First-principles data

the N_O defect in amorphous InGaZnO₄ with a low mass density of 5.53 g cm⁻³ (on a threefold-coordinated O site with Zn (1.84, 1.87 Å) and In (2.11 Å) neighbors in the pristine host) was studied in HISS (remark: a learned potential made the glass; not checked against measurements, and a related check on crystals missed; one site in one model; may include the glass's own relaxation), where its transition level ε(+1/-1) measured down from the CBM equals 1.09 eV and its transition level ε(+1/-1) measured from the VBM equals 2.46 eV. Within DFT-r2SCAN, the N-for-O substitution in amorphous In-Ga oxide with 2 In to every 1 Ga (threefold O site in the pristine host, with Ga at 1.81 Å and In at 2.14 and 2.28 Å) (remark: a learned potential made the glass; not checked against measurements, and a related check on crystals missed; a single hole may be bound too weakly; one site in one model) is found to have a transition level ε(+1/0) measured down from the CBM of 0.94 eV, a transition level ε(0/-1) measured down from the CBM of 0.04 eV, a transition level ε(+1/0) measured from the VBM of 0.70 eV and a transition level ε(0/-1) measured from the VBM of 1.60 eV. an O vacancy holding one H in amorphous In-Ga-Zn oxide (In:Ga:Zn = 1:1:2) (mean over 6 sites with 1 In + 1 Ga + 2 Zn around the site) was studied in DFT-HSE06 (remark: a learned potential made the glass; not checked against measurements; the RPA puts such levels lower in energy; some of its traps are shallow in r2SCAN, and may ionise in a larger cell), where its transition level ε(+1/-1) measured down from the CBM equals -0.54 eV and its (+1/-1) charge transition level below the conduction band minimum, after any downhill hop in each charge state equals -0.73 eV. vacant O site in amorphous In–Zn oxide (In:Zn = 1:1) (4 In in the first coordination shell of the O site, averaged over 3 sites) was studied in DFT-HSE06 (remark: a learned potential made the glass; not checked against measurements; the RPA puts such levels lower in energy; leaves out sites that trap nothing; some of its traps are shallow in r2SCAN, and may ionise in a larger cell), where its transition level ε(+2/0) measured down from the CBM equals -0.12 eV, its (+2/0) charge transition level below the conduction band minimum, after any downhill hop in each charge state equals -0.29 eV and its +2/0 transition level below the conduction band, with both charges kept at one site equals -0.11 eV. Within HSE06 (relaxed in HSE06), substitutional Cl at the O site in a-InGaZnO with In:Ga:Zn = 1:3:6 (threefold O site in the pristine host, with Ga at 1.83 Å, Zn at 2.04 Å and In at 2.13 Å) (remark: a learned potential made the glass; not checked against measurements; one site in one model) is found to have a transition level ε(+1/-1) measured down from the CBM of -0.47 eV. Cl on O's site in amorphous In-Ga oxide (In:Ga = 1:1) (at an O site originally bonded to Ga at 1.84 Å, Ga at 1.86 Å, In at 2.08 Å) was studied in DFT-HSE06 (remark: a learned potential made the glass; not checked against measurements; one site in one model; the ion has left its site, so it's more like an interstitial near a neutral vacancy; includes a lasting rearrangement of the glass), where its transition level ε(+1/-1) measured down from the CBM equals -1.09 eV. Within DD-PBE0, O-vacancy defect in a-In-Ga-Zn-O of metal composition In:Ga:Zn = 1:1:4 (atomic) (mean across samples) (remark: a learned potential made the glass; not checked against measurements) is found to have a trap depth below EC of the (+2/0) level, with the energetically preferred site taken for each charge of 0.23 eV. the F-for-O substitution in amorphous Ga-Zn oxide with 1 Ga to every 2 Zn (on a threefold-coordinated O site with Ga (1.86, 1.87 Å) and Zn (2.00 Å) neighbors in the pristine host) was studied in DD-PBE0 (remark: a learned potential made the glass; not checked against measurements; one site in one model; includes a lasting rearrangement of the glass), where its transition level ε(+1/-1) measured down from the CBM equals 0.10 eV. O interstitial in amorphous In-Ga-Zn-O (In:Ga:Zn = 4:2:3) (site that forms a peroxide in charge state 0, with one O bonded to Zn at 1.91 Å and In at 2.18 Å and the other to In at 2.22, 2.28 and 2.31 Å) was studied in DD-PBE0 (remark: a learned potential made the glass; not checked against measurements, and a related check on crystals missed; one site in one model), where its transition level ε(0/-2) measured down from the CBM equals 1.45 eV and its transition level ε(0/-2) measured from the VBM equals 1.54 eV. H interstitial in amorphous In-Ga-Zn-O (In:Ga:Zn = 1:4:1) (mean across samples) was studied in HSE06 (relaxed in HSE06) (remark: a learned potential made the glass; not checked against measurements; the RPA puts such levels lower in energy; some of its traps are shallow in r2SCAN, and may ionise in a larger cell), where its trap depth below EC of the (+1/-1) level, with the energetically preferred site taken for each charge equals -0.25 eV. Within DD-PBE0, O-vacancy defect in a-In-Ga-Zn-O of metal composition In:Ga:Zn = 2:1:1 (atomic) (S7 (171-atom structural model)) (remark: a learned potential made the glass; not checked against measurements) is found to have a trap depth below EC of the (+2/0) level, with the energetically preferred site taken for each charge of 0.07 eV. Within DFT-HSE06, B on N's site beside a vacancy of N in free-standing monolayer h-BN (remark: the conduction band edge is a weakly bound state; such values missed their lab check) is found to have a transition level ε(+1/0) measured down from the CBM of 4.45 eV and a transition level ε(0/-1) measured down from the CBM of 1.65 eV. interstitial O in amorphous In-Ga-Zn oxide (In:Ga:Zn = 5:1:6) (at a site where it rests at charge 0 as a peroxide ion, with O bonded to Zn at 2.05 Å, Zn at 2.16 Å, In at 2.22 Å, and O bonded to Zn at 1.94 Å, Zn at 2.24 Å, In at 2.32 Å, Zn at 2.46 Å) was studied in DFT-HSE06 (remark: a learned potential made the glass; not checked against measurements, and a related check on crystals missed; the RPA puts such levels lower in energy; one site in one model), where its transition level ε(0/-2) measured down from the CBM equals 0.68 eV. vacant O site in amorphous Ga–Zn oxide (Ga:Zn = 5:1) (S5 (174-atom structural model)) was studied in DFT-HSE06 (remark: a learned potential made the glass; not checked against measurements; the RPA puts such levels lower in energy), where its trap depth below EC of the (+2/0) level, with the energetically preferred site taken for each charge equals 0.43 eV. Within DFT-HSE06, N on O's site in amorphous In-Ga-Zn oxide (In:Ga:Zn = 4:1:1) (mean over sites) (remark: a learned potential made the glass; not checked against measurements, and a related check on crystals missed; the RPA puts such levels lower in energy) is found to have a transition level ε(+1/-1) measured down from the CBM of 0.48 eV. Within HSE06 (relaxed in HSE06), the Cl-for-O substitution in amorphous In-Zn oxide with 5 In to every 1 Zn (threefold O site in the pristine host, with Zn at 1.93 Å and In at 2.10 and 2.14 Å) (remark: a learned potential made the glass; not checked against measurements; one site in one model; includes a lasting rearrangement of the glass) is found to have a transition level ε(+1/-1) measured down from the CBM of -1.38 eV. Within HSE06 (relaxed in HSE06), O interstitial in amorphous In-Ga-Zn-O (In:Ga:Zn = 1:2:1) (at a site where it rests at charge 0 as a peroxide ion, with O bonded to Zn at 2.00 Å, Zn at 2.03 Å, Zn at 2.14 Å, and O bonded to Ga at 2.03 Å) (remark: a learned potential made the glass; not checked against measurements, and a related check on crystals missed; one site in one model) is found to have a transition level ε(0/-1) measured down from the CBM of 0.38 eV, a transition level ε(-1/-2) measured down from the CBM of 1.76 eV, a transition level ε(0/-2) measured from the VBM of 1.77 eV, a transition level ε(0/-1) measured from the VBM of 2.46 eV and a transition level ε(-1/-2) measured from the VBM of 1.08 eV. Within HISS, F occupying the oxygen site in a-Ga₂O₃ (O site originally coordinated by three Ga atoms at 1.81, 1.89 and 1.90 Å) (remark: a learned potential made the glass; not checked against measurements; one site in one model; the ion has left its site, so it's more like an interstitial near a neutral vacancy) is found to have a transition level ε(+1/-1) measured down from the CBM of 0.55 eV. Within HISS, H interstitial in an amorphous Ga-Zn mixed oxide (Ga:Zn = 1:1 by moles of metal) (S2 (162-atom structural model)) (remark: a learned potential made the glass; not checked against measurements; corrected for the glass's own relaxation) is found to have a level depth EC − ε(+1/-1) with each charge at its own most stable site (charge -1 limited to the hydride form) of 0.34 eV and a trap depth below EC of the (+1/-1) level, with the energetically preferred site taken for each charge of 0.34 eV. N on O's site in amorphous Ga-Zn oxide (Ga:Zn = 1:5) (at an O site originally bonded to Ga at 1.82 Å, Zn at 1.96 Å, Zn at 2.02 Å, Zn at 2.38 Å) was studied in HSE06 (relaxed in HSE06) (remark: a learned potential made the glass; not checked against measurements, and a related check on crystals missed; the RPA puts such levels lower in energy; one site in one model), where its transition level ε(+1/-1) measured down from the CBM equals 1.18 eV. Within DD-PBE0, O interstitial in an amorphous In-Zn mixed oxide (In:Zn = 2:1 by moles of metal) (at a site where it rests at charge 0 as a peroxide ion, with O bonded to In at 2.21 Å, In at 2.27 Å, In at 2.27 Å, and O bonded to In at 2.09 Å, In at 2.36 Å, In at 2.64 Å) (remark: a learned potential made the glass; not checked against measurements, and a related check on crystals missed; a single hole may be bound too weakly; one site in one model) is found to have a transition level ε(0/-1) measured down from the CBM of 0.63 eV, a transition level ε(-1/-2) measured down from the CBM of 1.41 eV, a transition level ε(0/-1) measured from the VBM of 1.99 eV and a transition level ε(-1/-2) measured from the VBM of 1.21 eV. the N-for-O substitution in amorphous In-Zn oxide with 1 In to every 3 Zn (O site originally coordinated by three Zn at 1.97, 1.99 and 2.06 Å and one In at 2.22 Å) was studied in DD-PBE0 (remark: a learned potential made the glass; not checked against measurements, and a related check on crystals missed; one site in one model), where its transition level ε(+1/-1) measured down from the CBM equals 1.06 eV and its transition level ε(+1/-1) measured from the VBM equals 1.79 eV. Within DFT-r2SCAN, an O vacancy in amorphous In-Ga oxide (In:Ga = 1:5) (180-atom sample no. 5) (remark: a learned potential made the glass; not checked against measurements; the RPA puts such levels lower in energy; corrected for the glass's own relaxation) is found to have a trap depth below EC of the (+2/0) level, with the energetically preferred site taken for each charge of 0.01 eV. an interstitial O2 molecule in amorphous In-Ga-Zn oxide (In:Ga:Zn = 10:1:1) (at a site beside a void where it rests at charge 0 as a triplet O2 molecule, with O bonded to Zn at 2.32 Å, and O bonded to no metal) was studied in DFT-HSE06 (remark: a learned potential made the glass; not checked against measurements, and a related check on crystals missed; one site in one model), where its transition level ε(0/-2) measured down from the CBM equals 0.13 eV, its transition level ε(0/-1) measured down from the CBM equals 0.31 eV and its transition level ε(-1/-2) measured down from the CBM equals -0.06 eV. an interstitial O2 molecule in amorphous In-Ga-Zn oxide (In:Ga:Zn = 2:3:1) (at a site beside a void where it rests at charge 0 as a triplet O2 molecule, with O bonded to no metal, and O bonded to no metal) was studied in DD-PBE0 (remark: a learned potential made the glass; not checked against measurements, and a related check on crystals missed; one site in one model), where its transition level ε(0/-1) measured down from the CBM equals 1.28 eV. H interstitial in an amorphous In-Ga mixed oxide (In:Ga = 3:1 by moles of metal) (S4 (180-atom structural model)) was studied in DFT-r2SCAN (remark: a learned potential made the glass; not checked against measurements; the RPA puts such levels lower in energy; the trap may ionise in a larger cell), where its trap depth below EC of the (+1/-1) level, with the energetically preferred site taken for each charge equals -1.03 eV. substitutional N at the O site in a-InGaZnO with In:Ga:Zn = 2:1:2 (4-fold O site, pre-defect distances 2.03/2.08 Å to Zn and 2.11/2.25 Å to In) was studied in HSE06 (relaxed in HSE06) (remark: a learned potential made the glass; not checked against measurements, and a related check on crystals missed; the RPA puts such levels lower in energy; one site in one model; the glass itself moved as HSE06 relaxed it), where its transition level ε(+1/-1) measured down from the CBM equals 0.70 eV. Within HISS, substitutional F at the O site in a-InGaZnO with In:Ga:Zn = 5:1:3 (4-fold O site, pre-defect distances 1.91/1.98 Å to Zn and 2.16/2.23 Å to In) (remark: a learned potential made the glass; not checked against measurements; one site in one model) is found to have a transition level ε(+1/-1) measured down from the CBM of -1.42 eV. Within HSE06 (relaxed in HSE06), substitutional F at the O site in a-InGaZnO with In:Ga:Zn = 2:1:3 (oxygen position formerly bound to one zinc atom at 2.16 Å and three indium atoms at 2.05, 2.28 and 2.29 Å) (remark: a learned potential made the glass; not checked against measurements; one site in one model; the ion has left its site, so it's more like an interstitial near a neutral vacancy) is found to have a transition level ε(+1/-1) measured down from the CBM of -1.28 eV.